DFT results

SrCaSn2Cl8 (P-1), 119Sn Mössbauer spectrum; r2SCAN+rVV10; tin isomer shift referenced to SnO₂ or CaSnO₃ 4.10 mm/s; Sn Mössbauer ΔEQ 0.64 mm/s; zz component of the Sn electric-field-gradient tensor in its principal axis system -7.57 ×10²¹ V/m²; Sn-site field-gradient asymmetry parameter 0.33